Relaxed structures from a DFT study of interstitial Cu in Mg3CdTe4 (P-43m)

They can include metastable forms and reference structures, such as a clean host or a free molecule. Learned potentials proposed many of the starting structures, and made any amorphous part.

A periodic cell (Cd6CuMg18Te24, charge +1), relaxed in r2SCAN+rVV10:
49
Lattice="6.4584 -6.4584 6.4584 6.4584 -6.4584 -6.4584 6.4584 12.9167 0" pbc="T T T"
Te 8.08 -4.835 -4.815
Te 11.247 -1.635 -4.821
Te 7.995 1.593 -4.77
Te 11.281 4.762 -4.826
Mg 9.671 -6.477 -3.221
Mg 6.439 -3.24 -3.221
Mg 12.851 -3.245 -3.22
Mg 9.647 -0.021 -3.218
Mg 12.927 3.161 -3.186
Mg 9.621 6.481 -3.232
Te 8.073 4.802 -1.663
Te 11.272 8.046 -1.659
Te 11.229 -4.828 -1.613
Te 8.073 -1.659 -1.625
Te 14.507 -1.661 -1.634
Te 4.763 1.605 -1.605
Te 11.235 1.617 -1.634
Te 14.529 4.806 -1.64
Te 8.06 11.182 -1.62
Cd 12.901 -12.824 -0.015
Cd 12.831 -6.479 0.022
Mg 9.658 -3.226 0.033
Cd 6.441 -0.022 -0.006
Cd 12.847 -0.043 -0.018
Mg 3.198 3.236 0.004
Mg 9.657 3.221 -0.008
Mg 16.125 3.232 -0.008
Cd 6.486 6.401 0.037
Cd 12.898 6.427 -0.002
Mg 9.728 9.617 0.032
Mg 15.978 -3.262 0.069
Te 8.037 -4.829 1.635
Te 4.802 -1.639 1.636
Te 14.529 1.59 1.576
Te 8.037 1.661 1.624
Te 11.244 4.812 1.625
Te 11.22 -8.119 1.676
Te 11.226 -1.609 1.684
Te 8.097 8.063 1.652
Mg 12.892 3.177 3.116
Mg 9.643 -6.425 3.205
Mg 6.454 -3.199 3.233
Mg 9.597 0.038 3.218
Mg 12.832 -3.241 3.26
Mg 9.676 6.417 3.262
Te 11.258 8.107 4.803
Te 8.067 -1.602 4.853
Te 11.289 1.672 4.905
Cu 12.344 3.821 5.92

A periodic cell (Cd6CuMg18Te24, charge -1), relaxed in r2SCAN+rVV10 with forces of up to 0.13 eV/Å left:
49
Lattice="6.4584 -6.4584 6.4584 6.4584 -6.4584 -6.4584 6.4584 12.9167 0" pbc="T T T"
Te 11.45 4.946 -4.961
Te 8.137 1.609 -4.842
Te 8.042 -4.922 -4.59
Mg 6.527 3.237 -3.271
Mg 12.799 3.26 -3.293
Mg 9.793 6.325 -3.284
Mg 9.699 -0.036 -3.239
Mg 9.686 -6.572 -3.142
Mg 6.413 -3.261 -3.138
Te 4.875 1.673 -1.682
Te 11.317 -4.892 -1.635
Te 14.532 -1.753 -1.609
Te 8.07 -1.608 -1.624
Te 17.523 1.534 -1.604
Te 11.287 1.588 -1.632
Te 14.515 4.712 -1.595
Te 8.115 4.815 -1.635
Te 11.231 8.041 -1.578
Te 8.107 11.067 -1.602
Mg 9.717 -3.234 -0.078
Cd 12.938 -6.501 0.028
Cd 6.41 -0.034 0.04
Cd 12.953 -0.038 -0.015
Mg 9.702 3.206 -0.023
Cd 6.414 6.412 -0.021
Cd 12.911 6.407 -0.021
Mg 16.246 -3.171 0.11
Mg 3.06 3.069 0.085
Mg 16.102 3.174 0.078
Mg 9.663 9.587 0.104
Te 8.159 -4.816 1.574
Te 11.285 -1.661 1.615
Te 8.071 1.645 1.603
Te 4.766 4.748 1.591
Te 11.287 -8.124 1.658
Te 4.841 -1.709 1.689
Te 14.548 1.538 1.695
Te 11.287 4.776 1.652
Te 8.005 8.012 1.68
Mg 9.703 0.031 3.176
Mg 12.908 3.144 3.246
Mg 6.42 3.202 3.21
Mg 9.602 6.353 3.224
Mg 9.626 -6.579 3.318
Mg 6.373 -3.405 3.357
Cu 8.786 -4.172 4.127
Te 8.13 -1.605 4.753
Te 11.236 1.614 4.842
Cd 7.329 -5.601 5.59

A periodic cell (Cd12CuMg36Te48, charge +1), relaxed in r2SCAN+rVV10:
97
Lattice="6.4584 12.9167 6.4584 6.4584 6.4584 -12.9167 -6.4584 12.9167 -6.4584" pbc="T T T"
Te 1.623 17.733 -14.545
Mg 3.223 16.135 -12.922
Cd -0.011 19.369 -12.914
Mg 3.225 22.6 -12.858
Te 4.816 11.29 -11.304
Te 1.632 14.55 -11.286
Te -1.642 17.737 -11.287
Te 4.807 17.748 -11.291
Te 1.622 20.998 -11.272
Te 4.83 24.203 -11.283
Mg 6.391 9.689 -9.695
Mg 3.219 12.911 -9.701
Mg -0.005 16.143 -9.704
Mg 6.465 16.167 -9.697
Mg 3.22 19.374 -9.673
Mg -0.001 22.597 -9.674
Mg 6.45 22.604 -9.678
Mg 3.232 25.824 -9.678
Mg 6.458 29.049 -9.687
Te 4.815 8.084 -8.093
Te 1.637 11.278 -8.105
Te 8.12 11.256 -8.128
Te -1.628 14.542 -8.107
Te 4.832 14.548 -8.122
Te 1.625 17.724 -8.086
Te 8.095 17.749 -8.097
Te 4.814 21.006 -8.093
Te 1.631 24.192 -8.093
Te 8.087 24.2 -8.099
Te 4.819 27.468 -8.097
Mg 3.219 9.684 -6.468
Cd 0.009 12.91 -6.474
Mg -3.23 16.143 -6.526
Mg 3.249 16.14 -6.463
Mg 9.695 16.167 -6.464
Cd 0.045 19.425 -6.5
Cd 6.459 19.382 -6.459
Mg 3.223 22.599 -6.459
Mg 9.67 22.606 -6.463
Cd 6.453 25.833 -6.463
Cd 6.425 12.968 -6.424
Te 1.637 8.091 -4.83
Te -1.625 11.276 -4.84
Te 4.841 11.266 -4.844
Te 1.651 14.54 -4.84
Te 8.118 14.549 -4.834
Te -4.8 14.576 -4.802
Te -1.662 17.715 -4.803
Te 4.83 17.736 -4.833
Te 11.291 17.75 -4.814
Te 1.629 21.007 -4.803
Te 8.093 21.011 -4.826
Te 4.821 24.194 -4.833
Mg 3.233 25.833 -3.25
Mg 3.222 6.45 -3.243
Mg -0.002 9.677 -3.241
Mg -3.23 12.85 -3.234
Mg 3.253 12.915 -3.245
Cu -3.219 16.128 -3.233
Mg 0.065 16.142 -3.237
Mg 6.463 16.141 -3.241
Mg 3.245 19.366 -3.231
Mg 9.671 19.374 -3.23
Mg -0.002 22.625 -3.227
Mg 6.455 22.604 -3.239
Te 1.633 11.289 -1.659
Te -1.658 14.573 -1.663
Te 1.623 4.828 -1.645
Te -1.642 8.1 -1.647
Te 4.801 8.087 -1.631
Te 4.829 14.549 -1.648
Te 1.64 17.745 -1.633
Te 8.089 17.734 -1.642
Te -1.626 21.026 -1.631
Te 4.826 21.011 -1.643
Te 1.649 24.208 -1.631
Cd -0.01 6.471 -0.017
Mg 3.227 9.709 0
Cd 0.054 12.873 0.046
Cd 6.463 12.922 -0.005
Mg 3.246 16.146 -0.011
Mg 9.682 16.144 -0.008
Cd 0.008 19.384 0.003
Cd 6.461 19.375 -0.011
Mg 3.233 22.591 -0.004
Te 1.624 8.109 1.618
Te 4.823 11.292 1.632
Te 1.636 14.568 1.63
Te 8.095 14.552 1.63
Te 4.825 17.744 1.625
Te 1.64 21.012 1.636
Mg 3.229 6.527 3.222
Mg 3.23 12.918 3.226
Mg 6.459 16.148 3.208
Mg 3.229 19.367 3.224
Te 4.823 14.568 4.819
Cd 6.41 12.879 6.405

A periodic cell (Cd12CuMg36Te48, charge -1), relaxed in r2SCAN+rVV10:
97
Lattice="6.4584 12.9167 6.4584 6.4584 6.4584 -12.9167 -6.4584 12.9167 -6.4584" pbc="T T T"
Te 1.506 21.116 -17.632
Mg 3.201 12.941 -16.118
Mg -0.011 16.184 -16.112
Te 1.63 17.813 -14.563
Te 4.807 14.543 -14.506
Te 4.779 27.535 -14.483
Te 4.717 21.114 -14.427
Cd 6.441 6.5 -12.892
Mg 3.209 9.73 -12.879
Cd -0.036 12.946 -12.865
Cd 6.438 12.911 -12.857
Mg 3.197 16.179 -12.936
Cd -0.027 19.431 -12.938
Cd 6.422 19.42 -12.879
Cd 6.41 25.832 -12.906
Mg 3.129 22.691 -12.81
Te 1.65 14.571 -11.282
Te -1.643 17.791 -11.285
Te 4.772 17.779 -11.267
Te 8.07 21.054 -11.253
Te 8.036 27.463 -11.257
Te 4.744 11.352 -11.221
Te 8.044 14.611 -11.246
Te 1.575 21.031 -11.225
Te 4.776 24.253 -11.218
Mg 0.006 16.18 -9.733
Mg 6.418 16.203 -9.662
Mg 3.179 19.394 -9.651
Mg 9.665 19.413 -9.655
Mg 6.426 22.641 -9.654
Mg 3.2 6.502 -9.643
Mg 0.062 9.807 -9.565
Mg 6.338 9.78 -9.598
Mg 3.085 12.876 -9.561
Mg 9.598 13.018 -9.591
Mg 3.18 25.882 -9.631
Te -1.624 14.547 -8.267
Te 4.797 14.576 -8.116
Te 1.582 17.768 -8.051
Te 8.065 17.79 -8.059
Te 4.792 21.026 -8.075
Te 11.262 21.053 -8.069
Te 1.591 24.219 -8.056
Te 8.061 24.225 -8.062
Te 4.797 27.509 -8.058
Te 4.739 8.159 -8.027
Te 8.022 11.35 -8.024
Te 1.435 11.475 -7.899
Mg 3.085 9.818 -6.494
Mg -3.142 16.046 -6.49
Mg 3.257 16.196 -6.466
Mg 3.202 3.266 -6.422
Cd -0.033 6.531 -6.422
Cd 6.377 12.979 -6.405
Mg 9.642 16.205 -6.394
Cd -0.049 19.412 -6.422
Cd 6.459 19.45 -6.406
Mg 3.194 22.609 -6.436
Cd -0.911 13.827 -5.545
Te 1.654 8.103 -4.791
Te -1.633 11.104 -4.825
Te 4.8 11.272 -4.804
Te 1.807 14.558 -4.828
Te 8.05 14.593 -4.777
Te 4.822 17.79 -4.807
Te 11.262 17.792 -4.782
Te 1.588 21.037 -4.779
Te 8.079 21.073 -4.768
Te 4.814 24.17 -4.816
Te -1.737 17.859 -4.717
Cu -2.362 15.28 -4.095
Mg -3.142 12.883 -3.323
Mg 0.029 16.053 -3.316
Mg 3.208 25.822 -3.264
Mg -0.005 3.278 -3.192
Mg 3.201 6.441 -3.189
Mg 0.003 9.649 -3.186
Mg 6.403 9.702 -3.184
Mg 3.251 12.918 -3.187
Mg 6.422 16.192 -3.181
Mg 3.188 19.37 -3.204
Mg -0.03 22.646 -3.171
Te 4.804 21.021 -1.662
Te 1.634 4.817 -1.554
Te 4.756 8.122 -1.586
Te 1.589 11.331 -1.607
Te 4.799 14.589 -1.583
Te 1.56 17.738 -1.636
Te 8.059 17.779 -1.594
Te 1.623 24.24 -1.594
Mg 3.178 9.739 0.039
Cd 6.428 12.953 0.035
Mg 3.192 16.203 0.016
Mg 3.192 22.558 0.001
Te 4.798 11.311 1.673
Te 8.056 14.582 1.657
Te 4.803 17.772 1.66

A periodic cell (Cd12CuMg36Te48, atomic moments summing to 0.5 μB), relaxed in r2SCAN+rVV10:
97
Lattice="6.4584 12.9167 6.4584 6.4584 6.4584 -12.9167 -6.4584 12.9167 -6.4584" pbc="T T T"
Mg 3.232 12.912 -16.14
Mg -0.001 16.141 -16.139
Mg 3.226 19.366 -16.138
Te 4.82 14.554 -14.55
Te 4.823 27.464 -14.55
Te 1.632 17.743 -14.544
Te 4.834 20.995 -14.538
Mg 3.222 9.69 -12.913
Cd 0.001 12.916 -12.915
Mg 3.228 16.142 -12.909
Cd -0.004 19.375 -12.906
Mg 3.23 22.602 -12.908
Cd 6.464 25.838 -12.909
Te 4.827 11.282 -11.28
Te 1.635 14.547 -11.282
Te -1.64 17.738 -11.277
Te 4.806 17.724 -11.261
Te 1.638 21.011 -11.281
Te 4.824 24.198 -11.285
Te 8.101 27.469 -11.271
Mg -0.002 9.689 -9.685
Mg 6.449 9.686 -9.687
Mg 3.226 12.917 -9.684
Mg 0.004 16.143 -9.691
Mg 6.457 16.143 -9.68
Mg 3.232 19.374 -9.682
Mg 6.456 22.605 -9.681
Mg 3.231 25.833 -9.683
Te 4.826 8.094 -8.092
Te 1.634 11.279 -8.089
Te 8.089 11.28 -8.087
Te -1.635 14.55 -8.092
Te 4.801 14.568 -8.101
Te 1.656 17.722 -8.112
Te 8.093 17.739 -8.089
Te 4.822 21.012 -8.09
Te 11.266 21.028 -8.107
Te 1.64 24.199 -8.09
Te 8.092 24.199 -8.094
Te 4.824 27.467 -8.09
Mg 3.228 3.229 -6.459
Cd 0.001 6.46 -6.457
Mg -3.223 9.684 -6.453
Mg 3.226 9.686 -6.451
Cd 0.004 12.917 -6.456
Mg -3.227 16.146 -6.469
Mg 3.23 16.15 -6.453
Mg 9.683 16.144 -6.453
Cd 0.046 19.412 -6.504
Cd 6.456 19.375 -6.456
Mg 3.234 22.609 -6.455
Cd 6.417 12.95 -6.416
Te 1.63 8.093 -4.822
Te -1.635 11.29 -4.819
Te 4.805 11.264 -4.802
Te -4.828 14.543 -4.829
Te 1.633 14.553 -4.817
Te 8.105 14.567 -4.8
Te -1.627 17.743 -4.832
Te 4.824 17.743 -4.817
Te 11.265 17.725 -4.802
Te 1.657 21.026 -4.81
Te 8.091 21.012 -4.818
Te 4.829 24.198 -4.825
Mg 3.227 6.462 -3.23
Mg 0 9.686 -3.228
Mg 6.461 9.693 -3.227
Mg 3.233 12.915 -3.226
Cu -3.218 16.133 -3.23
Mg 0.004 16.146 -3.227
Mg 6.459 16.151 -3.224
Mg -3.224 19.374 -3.224
Mg 3.233 19.377 -3.225
Mg 9.679 19.374 -3.222
Mg 0.003 22.602 -3.232
Mg 3.234 25.83 -3.237
Te 4.813 8.111 -1.657
Te 1.654 11.265 -1.651
Te 1.633 4.823 -1.631
Te 4.825 14.553 -1.636
Te 1.629 17.739 -1.634
Te 8.091 17.741 -1.629
Te 4.825 21.011 -1.632
Te 1.656 24.181 -1.65
Cd 0.001 6.464 0.003
Mg 3.235 9.685 0.001
Cd 0.045 12.862 0.046
Cd 6.46 12.916 -0.002
Mg 3.235 16.148 -0.001
Te 1.643 8.089 1.644
Te 4.827 11.282 1.636
Te 8.096 14.551 1.635
Te 4.822 17.743 1.634
Te 1.65 14.572 1.651
Mg 3.228 12.912 3.23
Mg 6.458 16.148 3.222
Cd 6.419 12.869 6.419

A periodic cell (Cd12CuMg36Te48, charge +1), relaxed in r2SCAN+rVV10:
97
Lattice="6.4584 12.9167 6.4584 6.4584 6.4584 -12.9167 -6.4584 12.9167 -6.4584" pbc="T T T"
Te 1.635 21.035 -17.722
Mg 3.222 19.327 -16.151
Mg 0 16.141 -16.142
Te 4.81 14.561 -14.562
Te 4.798 21.039 -14.57
Te 1.624 17.744 -14.546
Mg 3.218 16.141 -12.923
Cd -0.015 19.371 -12.91
Mg 3.218 22.609 -12.852
Te 4.806 11.294 -11.303
Te 1.626 14.558 -11.284
Te 8.073 14.574 -11.299
Te -1.648 17.74 -11.283
Te 4.805 17.755 -11.295
Te 1.615 21.004 -11.267
Te 4.827 24.212 -11.279
Mg 6.371 9.69 -9.689
Mg 3.212 12.917 -9.698
Mg 9.679 12.997 -9.692
Mg -0.014 16.146 -9.7
Mg 6.453 16.17 -9.693
Mg 3.22 19.381 -9.674
Mg 9.682 19.379 -9.691
Mg 6.446 22.609 -9.677
Mg 3.229 25.835 -9.676
Te 4.801 8.082 -8.086
Te 8.13 11.24 -8.147
Te 1.632 11.28 -8.103
Te 4.83 14.543 -8.117
Te -1.636 14.55 -8.099
Te 1.629 17.722 -8.09
Te 8.09 17.751 -8.097
Te 4.812 21.013 -8.09
Te 11.273 21.03 -8.098
Te 1.628 24.202 -8.091
Te 8.081 24.206 -8.097
Te 4.817 27.477 -8.094
Mg 3.21 9.686 -6.46
Cd 0.006 12.913 -6.474
Mg 3.248 16.137 -6.46
Mg -3.236 16.15 -6.512
Mg 9.687 16.167 -6.461
Cd 0.06 19.439 -6.519
Cd 6.453 19.383 -6.459
Mg 3.222 22.609 -6.458
Mg 9.66 22.608 -6.461
Cd 6.448 25.84 -6.46
Cd 6.444 12.942 -6.449
Te 1.627 8.092 -4.826
Te -1.631 11.287 -4.835
Te 4.838 11.272 -4.847
Te 1.641 14.546 -4.839
Te 8.109 14.544 -4.838
Te -1.658 17.738 -4.807
Te 4.825 17.738 -4.832
Te 11.284 17.752 -4.811
Te 1.63 21.011 -4.804
Te 8.085 21.011 -4.823
Te 4.82 24.2 -4.829
Cu -3.145 16.061 -3.333
Mg 3.216 6.454 -3.24
Mg -0.01 9.681 -3.24
Mg 6.452 9.692 -3.215
Mg 3.249 12.92 -3.249
Mg 6.456 16.136 -3.244
Mg 0.055 16.153 -3.235
Mg 3.242 19.369 -3.229
Mg 9.66 19.373 -3.227
Mg -0.006 22.627 -3.229
Mg 6.45 22.606 -3.236
Mg 3.233 25.84 -3.246
Te 1.635 11.288 -1.663
Te 1.62 4.83 -1.641
Te 4.797 8.094 -1.632
Te 4.824 14.549 -1.646
Te 8.078 17.732 -1.642
Te 1.637 17.75 -1.629
Te -1.63 21.032 -1.629
Te 4.821 21.015 -1.64
Te 1.649 24.206 -1.635
Cd -0.015 6.471 -0.016
Mg 3.224 9.712 0.004
Cd 0.06 12.869 0.044
Cd 6.46 12.928 -0.002
Mg 3.242 16.149 -0.011
Mg 9.677 16.148 -0.006
Cd 0.006 19.39 0.005
Cd 6.454 19.375 -0.009
Mg 3.233 22.597 0.001
Te 4.821 11.296 1.633
Te 1.631 14.573 1.631
Te 8.093 14.555 1.634
Te 4.82 17.744 1.629
Te 1.638 21.018 1.639
Mg 6.456 16.15 3.213
Mg 3.225 19.37 3.226
Cd 6.397 12.866 6.391

A periodic cell (Cd12CuMg36Te48, charge -1), relaxed in r2SCAN+rVV10:
97
Lattice="6.4584 12.9167 6.4584 6.4584 6.4584 -12.9167 -6.4584 12.9167 -6.4584" pbc="T T T"
Te 1.626 20.98 -17.69
Mg 0.001 16.142 -16.138
Mg 3.224 19.331 -16.141
Mg 3.223 25.792 -16.086
Te 4.607 14.498 -14.5
Te 1.607 17.742 -14.529
Te 4.826 27.462 -14.538
Cd 6.458 6.48 -12.913
Cd 0.026 12.915 -12.905
Mg -3.226 16.139 -12.886
Mg 3.159 16.139 -12.87
Cd -0.042 19.378 -12.915
Cd 6.451 19.384 -12.911
Mg 3.231 22.584 -12.927
Cd 6.451 25.827 -12.914
Mg 3.326 9.776 -12.819
Te 4.988 11.437 -11.436
Te 4.826 17.733 -11.286
Te -1.658 17.755 -11.252
Te 1.65 20.99 -11.302
Te 4.822 24.179 -11.281
Te 8.077 27.457 -11.288
Te 1.611 14.533 -11.221
Te 8.037 14.51 -11.066
Mg 6.378 9.768 -9.784
Mg 3.327 12.834 -9.782
Mg 3.23 6.465 -9.686
Mg 0.009 9.693 -9.677
Mg -0.038 16.126 -9.671
Mg 9.686 19.349 -9.68
Mg 3.225 19.364 -9.693
Mg 6.447 22.58 -9.674
Mg 0.068 22.652 -9.742
Mg 3.254 25.846 -9.686
Mg 9.619 25.782 -9.683
Mg 6.42 16.16 -9.617
Te 4.849 8.102 -8.133
Te 8.074 11.232 -8.076
Te 1.65 11.312 -8.131
Te -1.636 14.507 -8.069
Te 4.771 14.546 -8.077
Te 1.61 17.748 -8.102
Te 8.077 17.761 -8.057
Te 4.8 20.997 -8.083
Te 11.236 20.992 -8.076
Te 8.068 24.137 -8.065
Te 1.659 24.221 -8.095
Te 4.832 27.471 -8.074
Mg 3.271 9.728 -6.542
Cd 6.473 12.938 -6.493
Mg 9.687 16.148 -6.457
Mg 3.215 16.166 -6.464
Cd -0.01 19.38 -6.454
Mg 3.224 22.609 -6.451
Mg -3.23 9.696 -6.432
Cd 0.002 12.865 -6.446
Mg -3.23 16.077 -6.418
Cd 6.474 19.417 -6.425
Te 1.703 8.145 -4.902
Te -1.603 11.236 -4.784
Te 4.84 11.303 -4.849
Te 1.62 14.573 -4.849
Te 8.101 14.552 -4.819
Te -1.646 17.745 -4.827
Te 11.282 17.737 -4.82
Te 4.821 17.754 -4.818
Te 1.623 21.017 -4.813
Te 8.114 21.041 -4.811
Te 4.82 24.196 -4.817
Mg 3.266 12.983 -3.282
Mg -0.004 16.148 -3.24
Mg 6.476 16.164 -3.23
Mg 3.223 19.378 -3.218
Mg -0.034 22.615 -3.233
Mg 3.214 25.822 -3.218
Mg 3.133 6.371 -3.123
Mg -0.082 9.547 -3.095
Cu 2.324 8.778 -2.327
Te 4.901 8.159 -1.7
Te 1.68 11.369 -1.697
Te -1.634 14.542 -1.654
Te 1.611 4.627 -1.601
Te 4.848 14.572 -1.641
Te 1.632 17.729 -1.632
Te 8.106 17.742 -1.618
Te 4.817 21.018 -1.625
Te 1.619 24.184 -1.626
Cd 0.87 7.338 -0.87
Cd 6.423 12.877 0.006
Mg 3.239 16.142 0.001
Cd 6.451 19.371 0.007
Mg 3.075 9.556 0.073
Te 4.769 11.24 1.602
Te 1.643 14.547 1.639
Te 8.076 14.513 1.62
Te 4.826 17.735 1.647
Mg 6.433 16.084 3.235

A periodic cell (Cd6CuMg18Te24, charge -1), relaxed in r2SCAN+rVV10:
49
Lattice="6.4584 -6.4584 6.4584 6.4584 -6.4584 -6.4584 6.4584 12.9167 0" pbc="T T T"
Te 11.256 -1.591 -4.854
Te 8.099 -4.915 -4.834
Te 8.076 1.539 -4.766
Te 11.35 4.783 -4.773
Mg 6.478 -3.269 -3.291
Mg 9.818 -6.425 -3.209
Mg 6.495 3.197 -3.19
Mg 9.72 6.422 -3.226
Mg 9.728 -0.004 -3.145
Mg 12.902 3.157 -3.138
Te 11.491 -4.674 -1.848
Te 8.212 -8.14 -1.702
Te 8.142 -1.754 -1.669
Te 4.875 -4.855 -1.641
Te 1.712 -1.655 -1.581
Te 4.841 1.583 -1.612
Te 8.029 4.912 -1.614
Te 11.133 1.759 -1.49
Te 14.475 -1.611 -1.325
Cd 6.12 6.659 -0.189
Cd 6.636 -6.455 -0.075
Cd 12.86 -6.392 -0.097
Mg 9.842 -3.313 -0.084
Cd 6.42 -0.195 -0.065
Mg 16.226 3.141 -0.067
Mg 3.239 3.176 0.047
Mg 9.697 9.592 0.033
Cd 12.782 0.124 0.115
Mg 16.101 -3.232 0.154
Mg 9.509 3.368 0.36
Cu 7.971 5.31 1.12
Te 11.308 -8.116 1.575
Te 8.207 -4.819 1.61
Te 8.077 1.325 1.602
Te 11.542 4.846 1.602
Te 7.992 8.051 1.592
Te 4.826 -1.751 1.668
Te 11.286 -1.701 1.683
Te 14.621 1.641 1.654
Mg 7.055 3.614 2.824
Mg 9.476 6.034 3.073
Mg 9.727 -6.507 3.214
Mg 6.449 -3.378 3.246
Mg 13.04 3.252 3.236
Mg 9.615 -0.178 3.265
Te 11.065 1.812 4.639
Te 11.169 7.896 4.682
Te 8.032 -1.759 4.887
Cd 12.872 6.446 6.398

A periodic cell (Cd6CuMg18Te24, charge +1), relaxed in HSE06:
49
Lattice="6.4584 -6.4584 6.4584 6.4584 -6.4584 -6.4584 6.4584 12.9167 0" pbc="T T T"
Te 8.109 -4.801 -4.81
Te 11.262 -1.653 -4.81
Te 11.284 4.837 -4.798
Mg 9.687 -6.51 -3.236
Mg 6.398 -3.225 -3.235
Cu 9.701 -3.247 -3.23
Mg 9.689 0.061 -3.238
Mg 12.915 3.229 -3.221
Mg 9.673 6.468 -3.219
Te 11.269 -4.81 -1.658
Te 8.111 -1.65 -1.667
Te 4.832 1.623 -1.655
Te 11.287 -11.265 -1.62
Te 1.644 -1.635 -1.621
Te 14.559 -1.625 -1.63
Te 11.289 1.636 -1.627
Te 8.094 4.807 -1.626
Te 14.547 4.823 -1.632
Te 11.277 8.087 -1.627
Mg 3.23 3.228 -0.055
Cd 6.521 6.508 -0.05
Cd 12.974 -6.51 0.047
Mg 9.686 -3.229 0.045
Mg 16.159 -3.203 0.003
Cd 6.414 0.041 0.041
Cd 12.928 0.008 -0.001
Mg 9.708 3.236 0.007
Mg 16.123 3.223 0.005
Cd 12.907 6.446 -0.003
Mg 9.675 9.663 0.006
Te 11.261 -8.076 1.62
Te 8.081 -4.831 1.627
Te 14.543 -4.798 1.619
Te 4.83 -1.654 1.619
Te 11.289 -1.623 1.628
Te 8.11 1.622 1.622
Te 14.542 1.636 1.645
Te 11.29 4.825 1.646
Te 8.09 8.081 1.661
Mg 9.667 -6.454 3.226
Mg 6.459 -3.241 3.222
Mg 12.91 -3.213 3.224
Mg 9.706 0.003 3.226
Mg 6.514 3.23 3.226
Mg 12.915 3.23 3.24
Mg 9.706 6.455 3.241
Te 8.088 -1.626 4.8
Te 11.276 1.634 4.841
Cd 12.859 6.402 6.407

A periodic cell (Cd6CuMg18Te24, net moment 1 μB), relaxed in HSE06:
49
Lattice="6.4584 -6.4584 6.4584 6.4584 -6.4584 -6.4584 6.4584 12.9167 0" pbc="T T T"
Te 8.078 -4.835 -4.843
Te 11.295 -1.621 -4.84
Te 8.105 1.632 -4.796
Te 11.273 4.809 -4.825
Mg 9.674 -6.455 -3.215
Mg 6.454 -3.237 -3.223
Cu 9.698 -3.244 -3.229
Mg 12.916 -3.221 -3.219
Mg 9.701 0.003 -3.216
Mg 12.913 3.231 -3.231
Mg 9.698 6.46 -3.235
Te 8.115 4.811 -1.655
Te 4.83 -4.828 -1.625
Te 11.299 -4.841 -1.609
Te 8.083 -1.625 -1.619
Te 14.549 -1.628 -1.63
Te 4.812 1.646 -1.649
Te 11.294 1.632 -1.623
Te 14.54 4.827 -1.627
Cd 6.504 6.502 -0.06
Mg 3.24 -3.222 0.005
Mg 9.689 -3.229 0.008
Mg 16.136 -3.234 0.003
Cd 6.42 0.043 0.045
Cd 12.93 0.003 0.003
Mg 3.23 3.23 -0.009
Mg 9.694 3.233 0.003
Mg 16.139 3.228 0.001
Cd 12.908 6.452 0.004
Cd 12.964 -6.513 0.051
Te 8.087 -4.823 1.626
Te 11.286 -1.63 1.626
Te 14.553 1.631 1.636
Te 11.28 4.831 1.639
Te 8.098 8.113 1.633
Te 11.271 -8.11 1.652
Te 4.81 -1.627 1.662
Te 8.097 1.656 1.65
Mg 9.681 -6.453 3.223
Mg 6.457 -3.23 3.226
Mg 12.915 -3.224 3.227
Mg 9.691 0.004 3.221
Mg 12.915 3.229 3.22
Mg 9.678 6.466 3.223
Te 8.111 -8.112 4.802
Te 4.808 -4.81 4.809
Te 8.108 -1.646 4.806
Te 11.267 1.652 4.807
Cd 12.878 6.407 6.397

A periodic cell (Cd6CuMg18Te24, charge -1), relaxed in HSE06:
49
Lattice="6.4584 -6.4584 6.4584 6.4584 -6.4584 -6.4584 6.4584 12.9167 0" pbc="T T T"
Te 11.319 4.761 -4.856
Te 8.033 -4.799 -4.77
Te 11.209 -1.599 -4.756
Cu 10.625 -4.155 -4.147
Mg 9.826 -6.572 -3.367
Mg 12.974 3.172 -3.27
Mg 9.696 6.389 -3.278
Mg 6.5 -3.14 -3.14
Mg 9.555 -0.066 -3.126
Te 4.862 1.561 -1.882
Te 8.143 -8.122 -1.704
Te 14.561 -1.715 -1.687
Te 11.325 1.595 -1.707
Te 8.117 4.736 -1.676
Te 11.29 8.018 -1.711
Te 8.143 11.23 -1.659
Te 11.23 -4.796 -1.568
Te 7.91 -1.49 -1.487
Cd 6.495 -6.489 -0.077
Mg 16.191 -3.279 -0.061
Mg 9.574 -3.127 -0.063
Cd 12.931 -0.047 -0.073
Mg 3.366 3.066 -0.096
Mg 16.162 3.169 -0.064
Cd 12.943 -6.518 -0.044
Mg 9.787 3.192 -0.042
Cd 6.494 6.336 -0.007
Mg 9.701 9.558 -0.042
Cd 6.517 12.852 -0.007
Cd 5.597 0.823 0.852
Te 11.303 -8.172 1.555
Te 8.103 -4.875 1.566
Te 14.607 -4.88 1.55
Te 4.868 -1.904 1.601
Te 11.322 -1.661 1.571
Te 8.335 1.562 1.598
Te 14.571 1.575 1.581
Te 11.362 4.793 1.601
Te 8.115 7.978 1.616
Mg 9.697 -6.527 3.104
Mg 12.956 -3.285 3.098
Mg 6.561 3.059 3.097
Mg 6.524 -3.331 3.237
Mg 9.769 -0.084 3.238
Mg 12.96 3.17 3.207
Mg 9.734 6.371 3.217
Te 8.145 -1.708 4.823
Te 11.365 1.561 4.829
Te 11.324 7.998 4.824
